Calculated properties

Q: What does PBEsol on r2SCAN+rVV10 geometries give for an isolated slab with 12 metal-atom layers built from bulk ferroelectric Pca21 Hf0.5Zr0.5O2 in the (011) orientation (polar c axis, alternating Hf/Zr planes, 1 × (F⁻ added to the positive face, O → F on the negative face) per 37 Å² surface cell) (remark: not checked against measurements; the bare film is only metastable)?
A: The reaction energy per pair of surface charges added to the bare film, consuming HF and releasing H2O (negative = favorable) is -4.676 eV.

Task: estimate the HSE06 on r2SCAN+rVV10 geometries result for a free-standing (001) slab of monoclinic (P21/c) HfO2 with 2 cation layers (O → 2 F substitution, 2 per 26 Å² on each side) (remark: not checked against measurements; the bare film is only metastable).
Answer: E_sub per substitution of 2 F for one O on the pristine slab, using HF and producing H2O (negative when energetically favoured) -2.334 eV and ionization energy shift with respect to the bare film (referenced to the bulk band edge, average of both faces) 2.36 eV

Q: What does PBEsol on r2SCAN+rVV10 geometries give for an isolated slab with 8 metal-atom layers built from bulk ferroelectric Pca21 ZrO2 in the (101) orientation (polar c axis, 37 Å² surface cell with 4 H2O adsorbed per face and 1 H⁺ moved from the P+ face to the P− face) (remark: not checked against measurements; the bare film is only metastable)?
A: The total adsorption energy E_ads of H2O per cell, referenced to the clean film (negative = exothermic) is -11.005 eV.